Computed values

## N at the Σ7 (0001) twist grain boundary in hcp Ru, A = 1.33 nm² per solute
RPBE results
remark: only its sign in r2SCAN was checked against measurements
Rice-Wang change in cleavage work per impurity atom (negative when embrittling), impurity at its minimum-energy site on either cleaved surface: -1.64 eV

## the reaction CH3N(C)CH2* → CH3N(C)CH* + H* on Co(0001)
optB88-vdW//rev-vdW-DF2 results
remark: the same calculation in rev-vdW-DF2 missed its lab check
ETS − EIS, with the adsorbed reactant as initial state: 0.61 eV

## Al2Y in Fd-3m, no. 227, Al interstitial
DFT-PBEsol results
remark: the same calculation in r2SCAN missed its lab check on diffusion in compounds
Em: 0.26 eV
sum of defect formation energy and migration barrier, stoichiometric crystal at 300 °C: 3.93 eV

## adsorbed MoCl5 on clean CoSi2(111) with a Si–Co–Si triple layer as the outermost layer, coverage 0.91 × 10¹⁴ cm⁻², molecular state
vdW-DF2 results
remark: not checked against measurements; at best metastable, as a reacted form is lower in r2SCAN+rVV10
adsorption energy, defined as E(adsorbate/surface) − E(surface) − E(free adsorbate): -1.45 eV